DFT results

Formula; System; Theory; Remark; Result
a-SiO2, 1.4 free OH per square nanometre; ligand transfer O* + SOF2 → O-SOF* + F*, which hands F to a top Si atom (originally bonded to 4 O), 1.45 nm^2 surface supercell; transition-state theory on r²SCAN+rVV10; "not checked against measurements; one patch of a glass that a learned potential made; the site is in a strained three-membered ring; the surface is metastable, as it has a lower form"; "log10 of the gas-surface reaction rate per open site in s⁻¹ at 1 Torr and 150 °C, gas phase as the initial state -9.5; log10 of the gas-surface reaction rate per open site in s⁻¹ at 1 Torr and 250 °C, gas phase as the initial state -7.6; log10 of the gas-surface reaction rate per open site in s⁻¹ at 1 Torr and 350 °C, gas phase as the initial state -6.2; log10 of the unimolecular rate constant in s⁻¹ at 150 °C, adsorbed state to transition state -3.3; log10 of the unimolecular rate constant in s⁻¹ at 250 °C, adsorbed state to transition state -0.4; log10 of the unimolecular rate constant in s⁻¹ at 350 °C, adsorbed state to transition state 1.5"
H/Ge(111) at a coverage of one H on every top-layer Ge atom; "etch step (*Ge)Ge(OH)3 + H2O(g) → *GeH + Ge(OH)4(g) (H2O breaking the last Ge-Ge back bond; once the site has reacted with 2 H2O), supercell cross-section 1.25 nm²"; transition-state theory on RPBE//r²SCAN+rVV10; r2SCAN+rVV10 missed its lab check on barriers; "log10 of the elementary-step rate per free surface site in s⁻¹ from the gas at p = 1 Torr and T = 25 °C -21.3; log10 of the elementary-step rate per free surface site in s⁻¹ from the gas at p = 1 Torr and T = 250 °C -11.4; log10 of the elementary-step rate per free surface site in s⁻¹ from the gas at p = 1 Torr and T = 600 °C -6.1; common logarithm of the rate coefficient in s⁻¹ for crossing the barrier from the adsorbed state at 25 °C -13.1"
H-Si(100) surface (2×1, 1 H on each dimer atom); etch step (*Si)2(*SiH)Si(NH2) + HCl(g) → (*Si)2SiCl(NH2) + *SiH2 (HCl breaking the Si-Si dimer bond), supercell cross-section 1.18 nm²; transition-state theory on rev-vdW-DF2//r²SCAN+rVV10; "r2SCAN+rVV10 missed its lab check on barriers; a higher saddle may lie on the way"; "log10 of the elementary-step rate per free surface site in s⁻¹ from the gas at p = 1 Torr and T = 25 °C -8.3; log10 of the elementary-step rate per free surface site in s⁻¹ from the gas at p = 1 Torr and T = 250 °C -3.7; log10 of the elementary-step rate per free surface site in s⁻¹ from the gas at p = 1 Torr and T = 600 °C -1.0"